Simulation summary

DFT-PBEsol gives the (111) surface of Cu2O in Pn-3m (12.2 Å film) an electron affinity of 4.33 eV. As measured, Cu2O (cuprite, Pn-3m) has an electron affinity of 3.1 eV (300 K, approximate value).